DFT results

Q: What does PBEsol give for Ti2PdSi2 (space group Immm)?
A: The lowest optical phonon at the zone centre (negative if imaginary) is 148.2 cm⁻¹.

Task: estimate the r2SCAN result for O5SSeTl2 (space group No. 1) (on the lattice of Cs2SeSO5).
Answer: lowest optical phonon at the zone centre (negative if imaginary) 18.59 cm⁻¹

Task: estimate the r2SCAN result for CoFeNi2 (space group No. 123) (+2% biaxial strain in the (001) plane, other dimensions held).
Answer: lowest optical phonon at the zone centre (negative if imaginary) 186.9 cm⁻¹

As measured, GaSb (cubic, F-43m) has a thermal conductivity of 0.35 W/(cm K) (298 K). As measured, GaSb (zincblende, F-43m) has a thermal conductivity of 0.32 W/(cm K) (single crystal, 300 K).
Q: What does r2SCAN give for 2H-GaSb?
A: The lowest optical phonon at the zone centre (negative if imaginary) is 42.35 cm⁻¹, the mean lattice thermal conductivity at 300 K is 30.07 W/(m K), the lattice thermal conductivity across the c axis at 300 K is 31.33 W/(m K) and the mean lattice thermal conductivity at 300 K with a single isotope of each element is 30.71 W/(m K).

Q: What does PBEsol give for Cd2Hg2Te5Zn (space group No. 160)?
A: The lowest optical phonon at the zone centre (negative if imaginary) is 18.32 cm⁻¹.

Task: estimate the N12 result for SnZnS2 (space group R-3m).
Answer: lowest optical phonon at the zone centre (negative if imaginary) -106.7 cm⁻¹

Task: estimate the r2SCAN result for Ga2At3 (space group I41/amd) (+1.5% biaxial strain in the (110) plane).
Answer: lowest optical phonon at the zone centre (negative if imaginary) -49.01 cm⁻¹

Q: What does LDA give for gamma′-Ni3Al (space group Pm-3m)?
A: The lowest optical phonon at the zone centre (negative if imaginary) is 219.2 cm⁻¹.